Task: estimate the DFT (PBEsol) result for the band of the O-H stretch of OH bonded to Si (one mode per cell) at the reacting site before the step O-SiMe3* + ZnEt2 → O-ZnEt* + SiMe3Et (earlier: SiMe3(NMe2) binds at O-H and loses NMe2 as HNMe2) on α-cristobalite SiO2(101) with 4.9 single silanols per nm² (1.6 nm² cell) (remark: such values missed their lab check in r2SCAN+rVV10).
Answer: vibrational frequency in the harmonic approximation 3651 1/cm